Calculated properties

At the r²SCAN level, a sheet of Ge2In2S5 shows an ionization potential of 6.06 eV.
According to HSE, a sheet of PbSe (-2% biaxial strain in its plane) has an ionization potential of 4.35 eV.
At the r²SCAN level, a sheet of PtPdS4 (+1.5% biaxial strain in its plane) shows an ionization potential of 6.54 eV.
According to PBE0@PBE, an isolated sheet of AlGaTe2 (-1.6% biaxial strain in its plane) (remark: doubtful) has an ionization potential of 6.05 eV.
At the HSE06@PBE level, an isolated sheet of ZrSSe (-0.8% biaxial strain in its plane) shows an ionization potential of 6.12 eV.
According to rSCAN, a sheet of VSe2 (+1% biaxial strain in its plane) has an ionization potential of 5.97 eV.
At the PBE0@PBE level, a sheet of GaTe (+0.5% biaxial strain in its plane) shows an ionization potential of 5.65 eV.
According to PBE+SOC, an isolated sheet of SnSSe (remark: doubtful) has an ionization potential of 5.93 eV.
At the WC level, an isolated sheet of MoWSe4 (+1.5% uniaxial strain in its plane, at right angles to a shortest lattice vector) shows an ionization potential of 5.29 eV.
According to r²SCAN, a sheet of HfZrS4 (-3% biaxial strain in its plane) has an ionization potential of 6.52 eV.
At the r²SCAN level, a sheet of TiSnS4 shows an ionization potential of 6.75 eV.
According to optB86b-vdW, an isolated sheet of MoWS2Se2 (+0.75% biaxial strain in its plane) has an ionization potential of 5.68 eV.